First-principles data

V_O in a-InGaZnO4 (cooling rate 270 K/ps), per-site values, averaged
functional: r2SCAN
remark: a learned potential made the glass; probably too shallow; leaves out levels buried in the valence band, so may be too shallow; some of its traps are shallow in r2SCAN, and may ionise in a larger cell
occupied Kohn–Sham defect level relative to the CBM, q = 0: -0.79 eV

substitutional hydrogen on an oxygen site, H_O, in amorphous indium gallium zinc oxide (In:Ga:Zn = 3:1:2), per-site values, averaged
functional: DD-PBE0
remark: a learned potential made the glass; not checked against measurements; leaves out levels buried in the valence band, so may be too shallow; some of its traps are shallow in r2SCAN, and may ionise in a larger cell
occupied Kohn–Sham defect level relative to the CBM, q = -1: -1.29 eV

substitutional hydrogen on an oxygen site, H_O, in amorphous indium gallium zinc oxide (In:Ga:Zn = 1:1:2), average of 3 sites, each surrounded by 1 In + 2 Zn
functional: HSE06
remark: a learned potential made the glass; not checked against measurements; leaves out levels buried in the valence band; some of its traps are shallow in r2SCAN, and may ionise in a larger cell
occupied Kohn–Sham defect level relative to the CBM, q = -1: -0.79 eV

H at an interstitial site in amorphous In-Ga-Zn oxide (In:Ga:Zn = 2:3:1 at. ratio), per-site values, averaged
functional: HSE06
remark: a learned potential made the glass; not checked against measurements; leaves out levels buried in the valence band, so may be too shallow; some of its traps are shallow in r2SCAN, and may ionise in a larger cell
filled Kohn-Sham defect level relative to the conduction band minimum (charge -1, as a hydroxyl beside two trapped electrons): -1.01 eV

H_O in a-InGaO (In:Ga = 1:1), per-site values, averaged
functional: HSE06
remark: a learned potential made the glass; not checked against measurements; leaves out levels buried in the valence band, so may be too shallow; some of its traps are shallow in r2SCAN, and may ionise in a larger cell
occupied Kohn–Sham defect level relative to the CBM, q = -1: -1.03 eV

missing oxygen atom in amorphous In-Ga oxide with an In-to-Ga atomic ratio of 1:2, average of 6 sites, O surrounded by 2 In + 1 Ga
functional: HSE06
remark: a learned potential made the glass; probably too shallow; leaves out levels buried in the valence band; some of its traps are shallow in r2SCAN, and may ionise in a larger cell
occupied Kohn–Sham defect level relative to the CBM, q = 0: -1.89 eV

H_O in a-InZnO (In:Zn = 1:5), per-site values, averaged
functional: DD-PBE0
remark: a learned potential made the glass; not checked against measurements; leaves out levels buried in the valence band, so may be too shallow; some of its traps are shallow in r2SCAN, and may ionise in a larger cell
occupied Kohn–Sham defect level relative to the CBM, q = -1: -1.10 eV

an O vacancy in amorphous In-Ga-Zn oxide (In:Ga:Zn = 4:2:3), mean over sites
functional: r2SCAN
remark: a learned potential made the glass; probably too shallow; leaves out levels buried in the valence band, so may be too shallow; some of its traps are shallow in r2SCAN, and may ionise in a larger cell
occupied Kohn–Sham defect level relative to the CBM, q = 0: -0.52 eV